Task: estimate the r²SCAN result for ordered Ga₀.₄Al₀.₆Sb₀.₂P₀.₈ [Cm].
Answer: E_form -0.55 eV/atom

Task: estimate the SCAN+rVV10 result for Zr₂MoAu [P4/mmm] (remark: doubtful: it includes the strain energy of another functional's geometry).
Answer: E_form -0.48 eV/atom

Q: What does GGA-PBEsol give for In₂Pd₄SnSbBi₂ [Cm]?
A: The E_form is -0.36 eV/atom.

Task: estimate the GGA-PBEsol result for Mg₅AgSn₄ [P4/mmm].
Answer: E_form -0.17 eV/atom